Within r²SCAN, Ru substituting for Fe in Fe2Si3 (space group P-3m1) (1 in 18) is found to have an average DOS within approximately ±0.4 eV of the Fermi level of 0.580 states/eV per atom.
An Au-for-Pt substitution (Au<sub>Pt</sub>) in RhPtSi (space group F-43m, #216) (1-in-8 replacement) was studied in r²SCAN, where its average DOS within approximately ±0.4 eV of the Fermi level equals 0.294 states/eV per atom.
Within r²SCAN, a Ta-for-Ti substitution (Ta<sub>Ti</sub>) (next to 1 Al, 12 Fe and 3 Ti) in Ti<sub>3</sub>Fe<sub>8</sub>Al (space group P3m1, #156) (1-in-9 replacement) (remark: doubtful) is found to have an average DOS within approximately ±0.4 eV of the Fermi level of 0.582 states/eV per atom, a spin polarization near the Fermi level of -6.28 %, a net spin magnetic moment per cell of 42.81 μ_B and a maximum site-projected spin moment of 2.481 μ_B.
Mn<sub>2</sub>Co<sub>3</sub>Si (space group Cmmm, #65) was studied in HISS, where its average DOS within approximately ±0.4 eV of the Fermi level equals 0.382 states/eV per atom, its spin polarization near the Fermi level equals -36.40 % and its maximum site-projected spin moment equals 3.750 μ_B.
BaSr<sub>2</sub>Au<sub>3</sub>O<sub>6</sub> (space group C2/m, #12) was studied in r2SCAN+D3(BJ)-ATM, where its average DOS within approximately ±0.4 eV of the Fermi level equals 1.118 states/eV per atom and its energy of mixing ΔE<sub>mix</sub> (reference states: BaAuO<sub>2</sub> and SrAuO<sub>2</sub>, both in space group R-3m) equals 2.019 meV/atom.
Within r2SCAN+rVV10, a neutral Ba vacancy defect (Vac<sub>Ba</sub>) (site 1 of 3) in LiBa<sub>5</sub>Nb<sub>4</sub>O<sub>15</sub> (space group R-3m, #166) (25-atom supercell) is found to have an average DOS within approximately ±0.4 eV of the Fermi level of 0.437 states/eV per atom.
InPd<sub>4</sub>Sb<sub>3</sub> (space group Imm2, #44) was studied in N12, where its average DOS within approximately ±0.4 eV of the Fermi level equals 0.428 states/eV per atom.
Ta<sub>5</sub>Si<sub>3</sub> (space group Fmmm, #69) was studied in optPBE-vdW, where its average DOS within approximately ±0.4 eV of the Fermi level equals 0.364 states/eV per atom.